DFT results

Within DFT-PBE, Al2 N4 Sc1 Y1 (space group Pmm2) (-2.25% biaxial strain in the (100) plane, other dimensions held) is found to have a conduction-band effective mass of 0.35 m_0.
Within DFT (LDA), ordered MgS0.2Te0.8 (space group R3m) is found to have a conduction-band effective mass of 0.23 m_0.
Within DFT-r2SCAN, Pb2ScTaO6 (space group Amm2) (remark: doubtful) is found to have a conduction-band effective mass of 0.36 m_0.
Within rev-vdW-DF2, Cd1 Mo1 O6 Te1 (space group P-421m) (+2.4% biaxial strain in the (001) plane) is found to have a conduction-band effective mass of 1.86 m_0.
Within DFT-PBEsol, KAsF6 (space group R-3) is found to have a conduction-band effective mass of 0.92 m_0.
Within PBE+U, Ba1 Bi1 Li1 O6 Ti1 (space group F-43m) (at 12 GPa) is found to have a conduction-band effective mass of 0.37 m_0.
Within PBEsol+U, MgZnSSe (space group P3m1) (at 1.5 GPa) is found to have a conduction-band effective mass of 0.18 m_0.
Within DFT (LDA), ordered YSc0.5In0.5N2 (space group P2/m) is found to have a conduction-band effective mass of 0.25 m_0.